[ωB97X-D3(BJ)] transition state of the gas-phase abstraction Cu(dmap)2 + CH3 → Cu(CH3N(CH3)CHCH(CH3)O)(dmap) + CH4, singlet path; dmap: 1-dimethylamino-2-propoxide: absolute frequency of the imaginary mode = 570 cm^-1, Cu···C separation in the additional bonding contact between the reactants = 1.92 Å, Cu–C Mayer BO (additional inter-reactant bond) = 0.95, net Hirshfeld charge on the first reactant moiety = 0.15 e
[ωB97X-D3(BJ)] transition state of the gas-phase ligand exchange Ti(N(CH3)2)4 + SiH2Cl2 → TiH(N(CH3)2)3 + SiHCl2N(CH3)2, 2-step reaction in the singlet state, step 1: absolute frequency of the imaginary mode = 55 cm^-1, Ti···Si separation in the additional bonding contact between the reactants = 2.90 Å, Ti–Si Mayer BO (additional inter-reactant bond) = 0.14, net Hirshfeld charge on the first reactant moiety = 0.27 e
[ωB97X-D3(BJ)] the transition state of the gas-phase ligand exchange Sb(N(CH3)2)3 + Si2H6 → SbH(N(CH3)2)2 + CH3N(CH3)SiH2SiH3, singlet path: absolute frequency of the imaginary mode = 64 cm^-1, Sb···Si separation in the additional bonding contact between the reactants = 3.11 Å, Sb–Si Mayer BO (additional inter-reactant bond) = 0.12, net Hirshfeld charge on the first reactant moiety = 0.25 e
[ωB97X-D3(BJ)] the transition state of the gas-phase abstraction Sc(N(CH3)2)3 + H → Sc(CH3NCH2)(N(CH3)2)2 + H2, doublet path: absolute frequency of the imaginary mode = 592 cm^-1, Sc···H separation in the additional bonding contact between the reactants = 2.00 Å, Sc–H Mayer BO (additional inter-reactant bond) = 0.53, net Hirshfeld charge on the first reactant moiety = 0.14 e, spin density summed over the first reactant's atoms = 0.86
[ωB97X-D3(BJ)] transition structure for formation of Al(C₂H₅)₃ and Zn(C₂H₅)Cl via gas-phase ligand exchange of Al(C₂H₅)₂Cl with Zn(C₂H₅)₂, on the singlet potential energy surface: absolute frequency of the imaginary mode = 45 cm^-1, net Hirshfeld charge on the first reactant moiety = -0.04 e
[ωB97X-D3(BJ)] transition state of the gas-phase oxidative addition Rh(EtCp) + HF → RhH(EtCp)F, on the singlet potential energy surface: absolute frequency of the imaginary mode = 876 cm^-1, net Hirshfeld charge on the first reactant moiety = 0.20 e
[B3LYP-D4/C-PCM] first transition state in the aqueous cleavage of the Ti-O bond of Ti(OH)3-OTi(OH)3 (a cluster model of TiO2) by two HF, 3 further explicit waters, etchant at 1 mol/L, its parts already together, a path on which the metal first binds the new group; at this point: Ti-F forms: imaginary-mode frequency νi (magnitude) = 104 cm^-1, attack angle relative to the bond to the leaving group = 82 degrees
[ωB97X-D3(BJ)] transition state of the gas-phase ligand exchange Ni(dmap)2 + SiH(CH3)3 → NiH(dmap) + Si(CH3)3(OCH(CH2N(CH3)2)(CH3)), triplet path; dmap: 1-dimethylamino-2-propoxide: absolute frequency of the imaginary mode = 100 cm^-1, Ni···Si separation in the additional bonding contact between the reactants = 2.84 Å, Ni–Si Mayer BO (additional inter-reactant bond) = 0.21, net Hirshfeld charge on the first reactant moiety = 0.10 e, spin density summed over the first reactant's atoms = 1.92
[ωB97X-D3(BJ)] transition state of the gas-phase oxidative addition Mo(EtCp)2 + SiH4 → MoH(EtCp)2(SiH3), on the singlet potential energy surface (remark: spin-contaminated): absolute frequency of the imaginary mode = 214 cm^-1, net Hirshfeld charge on the first reactant moiety = 0.02 e, first-reactant net spin population, absolute value = 0.06
[ωB97X-D3(BJ)] transition state for the oxidative addition reaction W(CO)₅ + HBr → WHBr(CO)₅ in the gas phase, 2-step reaction in the singlet state, step 1: absolute frequency of the imaginary mode = 336 cm^-1, net Hirshfeld charge on the first reactant moiety = 0.02 e
[ωB97X-D3(BJ)] transition state of the gas-phase protolysis InCp + HCl → InCl + CpH, on the singlet potential energy surface: absolute frequency of the imaginary mode = 281 cm^-1, net Hirshfeld charge on the first reactant moiety = 0.06 e
[B3LYP-D4/C-PCM] the first transition state in the aqueous cleavage of the Ge-Ge bond of Ge(SiH3)2(OH)-GeH3 (a cluster model of SiGe) by HF2⁻, 3 further explicit waters, etchant at 1 mol/L, direct path with no adduct; at this point: Ge-F forms and Ge-Ge breaks (remark: the vibrations don't confirm a saddle): imaginary-mode frequency νi (magnitude) = 16 cm^-1
[ωB97X-D3(BJ)] ReF₆ + Si₂Cl₆ → Re(SiCl₃)F₅ + SiCl₃F silylation transition state in the gas phase, on the doublet potential energy surface: absolute frequency of the imaginary mode = 310 cm^-1, Re···Cl separation in the additional bonding contact between the reactants = 2.58 Å, Re–Cl Mayer BO (additional inter-reactant bond) = 0.53, net Hirshfeld charge on the first reactant moiety = -0.03 e, spin density summed over the first reactant's atoms = 0.73
[ωB97X-D3(BJ)] transition structure for formation of HfClF₃ and BCl₂F via gas-phase ligand exchange of HfF₄ with BCl₃, 2-step reaction in the singlet state, step 1: absolute frequency of the imaginary mode = 153 cm^-1, net Hirshfeld charge on the first reactant moiety = -0.10 e
[ωB97X-D3(BJ)] gas-phase addition TS for MoO₂Br₂ + H₂S → MoO(OH)(SH)Br₂, on the singlet potential energy surface: absolute frequency of the imaginary mode = 1539 cm^-1, net Hirshfeld charge on the first reactant moiety = -0.08 e
[ωB97X-D3(BJ)] the transition state of the gas-phase oxidative addition Rh(MeCp) + CH3CH2I → Rh(C2H5)(MeCp)I, triplet path: absolute frequency of the imaginary mode = 220 cm^-1, Rh···H separation in the additional bonding contact between the reactants = 1.94 Å, Rh–H Mayer BO (additional inter-reactant bond) = 0.14, net Hirshfeld charge on the first reactant moiety = -0.06 e, spin density summed over the first reactant's atoms = 1.68
[ωB97X-D3(BJ)] saddle point for gas-phase formation of GeH₂ClGeCl₃ from GeCl₄ and GeH₂ by insertion, on the singlet potential energy surface: absolute frequency of the imaginary mode = 88 cm^-1, net Hirshfeld charge on the first reactant moiety = 0.04 e
[ωB97X-D3(BJ)] the transition state of the gas-phase abstraction Ir(cod)Cp + CH3 → Ir(cyclo[CH2CH2CHCHCH2CHCHCH])Cp + CH4, doublet path; cod: 1,5-cyclooctadiene: absolute frequency of the imaginary mode = 1599 cm^-1, net Hirshfeld charge on the first reactant moiety = 0.04 e, spin density summed over the first reactant's atoms = 0.46
[ωB97X-D3(BJ)] transition state of the gas-phase addition MoO2(acac)2 + BH3 → MoH(O)(BH2O)(acac)2, singlet path, step 2 of 2; acac: acetylacetonate: absolute frequency of the imaginary mode = 232 cm^-1, net Hirshfeld charge on the first reactant moiety = 0.02 e
[ωB97X-D3(BJ)] transition state of the gas-phase oxidative addition Ru(PhEt) + HF → RuH(PhEt)F, triplet path; PhEt: ethylbenzene: absolute frequency of the imaginary mode = 1042 cm^-1, net Hirshfeld charge on the first reactant moiety = 0.25 e, spin density summed over the first reactant's atoms = 1.84
[ωB97X-D3(BJ)] transition state of the gas-phase ligand exchange Rh(C2H4)2(acac) + Si2H6 → RhH(C2H4)2 + CH3C(O)CHC(CH3)OSiH2SiH3, singlet path; acac: acetylacetonate: absolute frequency of the imaginary mode = 113 cm^-1, Rh···Si separation in the additional bonding contact between the reactants = 2.78 Å, Rh–Si Mayer BO (additional inter-reactant bond) = 0.21, net Hirshfeld charge on the first reactant moiety = 0.18 e
[ωB97X-D3(BJ)] gas-phase protonolysis TS for Ti(CH₃)Cl₃ + CH₃OH → Ti(CH₃O)Cl₃ + CH₄, on the singlet potential energy surface: absolute frequency of the imaginary mode = 1332 cm^-1, Ti···H separation in the additional bonding contact between the reactants = 1.93 Å, Ti–H Mayer BO (additional inter-reactant bond) = 0.16, net Hirshfeld charge on the first reactant moiety = -0.05 e
[ωB97X-D3(BJ)] transition structure for formation of WO(CH₃)F₃ and In(CH₃)₂F via gas-phase ligand exchange of WOF₄ with In(CH₃)₃, 2-step reaction in the singlet state, step 2: absolute frequency of the imaginary mode = 80 cm^-1, net Hirshfeld charge on the first reactant moiety = -0.32 e
[ωB97X-D3(BJ)] transition structure for formation of WO(CH₃)₄ and Al(CH₃)₂Cl via gas-phase ligand exchange of WO(CH₃)₃Cl with Al(CH₃)₃, on the singlet potential energy surface: absolute frequency of the imaginary mode = 64 cm^-1, O···Al separation in the additional bonding contact between the reactants = 1.76 Å, O–Al Mayer BO (additional inter-reactant bond) = 0.89, net Hirshfeld charge on the first reactant moiety = -0.16 e
[ωB97X-D3(BJ)] transition state of the gas-phase ligand exchange Pt(CH3)2(cod) + TiCl4 → Pt(CH3)(cod)Cl + Ti(CH3)Cl3, singlet path; cod: 1,5-cyclooctadiene: absolute frequency of the imaginary mode = 60 cm^-1, H···Ti separation in the additional bonding contact between the reactants = 2.22 Å, H–Ti Mayer BO (additional inter-reactant bond) = 0.12, net Hirshfeld charge on the first reactant moiety = 0.36 e
[ωB97X-D3(BJ)] the transition state of the gas-phase ligand exchange Al(CH3)2Cl + SiH2I2 → Al(CH3)2I + SiH2ClI, singlet path: absolute frequency of the imaginary mode = 120 cm^-1, net Hirshfeld charge on the first reactant moiety = 0.00 e
[ωB97X-D3(BJ)] transition state for the oxidative addition reaction IrH(PF₃)₃ + CH₃CH₂I → IrH(C₂H₅)I(PF₃)₃ in the gas phase, on the singlet potential energy surface: absolute frequency of the imaginary mode = 472 cm^-1, net Hirshfeld charge on the first reactant moiety = -0.09 e
[ωB97X-D3(BJ)] the transition state of the gas-phase abstraction Mo((CH3)3CN)2Cl2 + H → Mo((CH3)3CN)2Cl + HCl, doublet path: absolute frequency of the imaginary mode = 94 cm^-1, Mo···H separation in the additional bonding contact between the reactants = 1.83 Å, Mo–H Mayer BO (additional inter-reactant bond) = 0.49, net Hirshfeld charge on the first reactant moiety = -0.03 e, spin density summed over the first reactant's atoms = 0.82